Task: estimate the HISS result for a Ga vacancy near the Al2O3/As-terminated In0.5Ga0.5As(001) interface (8.4 Å into the In0.5Ga0.5As from interface 2, the lower As-terminated (001) face of In0.5Ga0.5As against Al2O3, at a site bonded to 4 As, Fermi level at the VBM of In0.5Ga0.5As, against α-Ga) (remark: one site in one model; the defect moves or rebonds away from this site; not converged with the cell's size; a hybrid's energy for a metal is a doubtful reference; not checked against measurements).
Answer: formation energy (charge +1) 2.79 eV

Task: estimate the RPBE on r2SCAN geometries result for a beryllium-on-nitrogen substitution in MoN (molybdenum mononitride) [Pnma] (remark: not checked against measurements; the perfect host can distort, which makes this less sure).
Answer: solution energy (against bulk Be and N2) 2.21 eV

Task: estimate the HSE06 on r2SCAN geometries result for a Zn atom (bonded to 4 O; 2.91 Å from the defect) at an O vacancy holding one H (charge +1; as H on metal; the missing O was bonded to 1 Ga and 2 Zn; nearest metals Zn at 1.8 Å, Ga at 1.8 Å, Ga at 2.8 Å, Zn at 2.9 Å and Zn at 3.4 Å) in amorphous indium gallium zinc oxide with an atomic ratio of In:Ga:Zn = 1:3:6 (remark: such values missed their lab check; a learned potential made the glass).
Answer: quadrupole coupling C_Q of ⁶⁷Zn -20.3 MHz

Task: estimate the HSE06 result for the aluminum-nitrogen pair (Al_Si–N_C) in 3C-silicon carbide [F-43m] (ground-state structure at each charge state q) (remark: not checked against measurements).
Answer: relaxation volume (charge 0) 0.5 Å³, slope of the formation energy with tensile biaxial strain in the (001) plane (charge 0) -10 meV/%, slope of the formation energy with tensile strain under uniaxial stress along [110] (charge 0, minimum over orientations) -7 meV/% and slope of the formation energy with tensile strain under uniaxial stress along [110] (charge 0, maximum over orientations) -4 meV/%

Q: What does r2SCAN+rVV10//rev-vdW-DF2 give for the reaction of adsorbed HI with adsorbed O to give adsorbed OH and adsorbed I on the Al-terminated (100) surface of NiAl (remark: the same calculation in rev-vdW-DF2 missed its lab check; probably too high; no saddle, as the path falls straight to the products; the top lies below the separated reactants or products)?
A: The energy of the proposed path's top above the separately adsorbed reactants is -0.28 eV.

Task: estimate the PBEsol result for the band of the Si-O stretch of O bonded to Ga and Si (mixed with the Si-O stretch of OH bonded to Si; one mode per cell) at the reacting site after the step O-Si(SiCl3)Cl2* + H2O → O-Si(SiCl3)Cl(OH)* + HCl (earlier: Si2Cl6 binds at O-H and loses Cl as HCl; SiCl3 = trichlorosilyl) on amorphous InGaZnO4 with 6.9 OH per nm² (1.2 nm² cell) (remark: not checked against measurements; one small patch, and a learned potential made the glass; another conformer than in r2SCAN+rVV10; the product may have lower forms; rough, from few k-points).
Answer: infrared intensity (per cell, summed over both in-plane directions) 360 km/mol

Q: What does ωB97M-V//ωB97X-D3(BJ) give for the gas-phase dissociation La(NH2)(NEtMe)2⁺ → La(NH2)(NEtMe)⁺ + NEtMe (remark: not checked against measurements)?
A: The dissociation energy at 0 K is 1.59 eV.

Q: What does rev-vdW-DF2//r2SCAN+rVV10 give for the reaction Al-N-H* + Ti(NMe2)4 → Al-N-Ti(NMe2)3* + HNMe2 (next cycle's ligand exchange; following N-H* + AlMe3 → N-AlMe2* + CH4 and then N-AlMe2* + NH3 → N-AlMe(NH2)* + CH4 and then N-AlMe(NH2)* + NH3 → N-Al(NH2)2* + CH4; the grafted Al is bonded to one N and two NH2 of the surface) on NH2/NH-terminated β-Si3N4(0001) (6.0 and 6.0 nm⁻², respectively) (simulation cell of area 1.50 nm²) (remark: not checked against measurements)?
A: The adsorption energy before reaction (negative if bound) is -0.69 eV, the reaction energy (from the separated reactants to the separated products) is -0.36 eV, the reaction energy (from the separated reactants to the adsorbed products, before desorption) is -0.63 eV and the desorption energy of the gaseous product is 0.27 eV.